First-principles data

Crystal & Case & Method & Remark & Hydrogen binding energy relative to the interstitial 5.1 Å inside amorphous Al2O3, with the Fermi level at the GaN valence band maximum (positive if bound) [eV] & E_b (>0 bound) vs. interstitial H at 5.1 Å in a-Al2O3, E_F at mid-gap of GaN [eV] \\
\hline
O vacancy plus H close to the interface between Al2O3 and the (0001) face of GaN & 4.8 Å into the amorphous Al2O3 from interface 1, the Ga face, (0001), of GaN against Al2O3 & r2SCAN meta-GGA & one site in one model; includes a wider rearrangement of the stack; the defect moves or rebonds away from this site; a lower structure may be missing; the passivant doesn't stay bonded at the defect; not checked against measurements & -1.34 & -1.34 \\